We ran rMS-RPBEl on Mo1 Si4 W2 Zr1 (C2/m, No. 12) and found that its density of states within about 0.2 eV of the Fermi level is 0.507 states/eV per atom.

When O6 Ru1 Ta1 Ti1 (P42nm, No. 102) is calculated with r2SCAN meta-GGA, the volume is 11 Å³/atom.